Simulation summary

PdBrCl (R3m) (1/1 SL) was studied in vdW-DF-cx, where its highest zone-centre vibration of the computed cell equals 211.1 cm⁻¹.

Within PBE, CoNiCu (P3m1) is found to have a lattice constant a of 2.503 Å, a lattice constant c of 6.211 Å, a density of 8.925 g/cm³, a mean distance to the nearest neighbour of 2.473 Å and a mean distance from Cu to its 12 nearest neighbours of 2.531 Å.